At the DFT (r2SCAN) level, the Nb-V-Pt compound NbVPt8 [Cmmm] (lattice parameters set to NbVAu8 values) shows a density of states within about 0.2 eV of the Fermi level of 1.226 states/eV per atom.
At the hybrid DFT (HSE06) level, the Ba-Zn compound Ba4Zn [I4/m] shows a density of states within about 0.2 eV of the Fermi level of 1.015 states/eV per atom.